Simulation summary

r²SCAN gives the Al2Zn2Mg2LiNaTe8 (103) surface (space group P-4) an E_surf of 0.4 J/m^2. r²SCAN+rVV10 predicts that KSiF5 (space group Cm) has a net magnetic moment μ of 0.0 μ_B/atom. r²SCAN predicts that Sn6Ta3Ti9C8 (space group Pm) has a compression modulus of 156 GPa. r²SCAN gives Mg2Zn3TeS4 (space group P21) a heat of formation of -1.1 eV per atom. r²SCAN+rVV10 gives the SrGeOSe2 (102) surface (space group P212121) an IP of 5.9 eV. r²SCAN+rVV10 gives Bi2O7Se (space group P21/c) a shear modulus of 26 GPa and an E of 66 GPa. r²SCAN gives NaTi5O3 (space group P-3m1) an average volume per atom of 13 Å³ per atom. r²SCAN gives LiCr4N5 (space group P-1) a shear modulus of 155 GPa and an E of 379 GPa. r²SCAN gives Zn15NiSi16P32 (space group P2) a computed bandgap of 0.6 eV. r²SCAN gives Tm3YS6 (space group R3) a shear modulus of 32 GPa and an E of 84 GPa. scattering in proportion to the density of states in r²SCAN with spin-orbit coupling predicts that NiZrGe half-Heusler (temperature: 300, doping: 20) has a Seebeck coefficient α with DOS-proportional scattering at an n-type carrier density of 10²⁰ cm⁻³ and 300 K of -162 μV/K and a p-type Seebeck coefficient S (10²⁰ cm⁻³, 300 K, DOS-proportional scattering) of 192 μV/K. r²SCAN gives Th2ZnN2 (space group I4/mmm) a heat of formation of -1.3 eV per atom. r²SCAN gives In2Mo2C (space group P63/mmc) a mass density of 8.68 g cm⁻³, a formation energy ΔE_cp relative to the most competing phases of 54 meV atom⁻¹, a cohesive energy (E_coh) of 4.78 eV per atom and a DOS at E_F of 0.38 per eV per atom. r²SCAN+rVV10 gives Ti9W2O24 (space group C2) a heat of formation of -3.1 eV per atom. r²SCAN gives La4Ru12Rh3SbAs48 (space group R-3) a heat of formation of -0.5 eV per atom. GGA-PBEsol gives CuNiLaSrGe2N2 (space group Pmm2) a net magnetic moment μ of 0.0 μ_B/atom.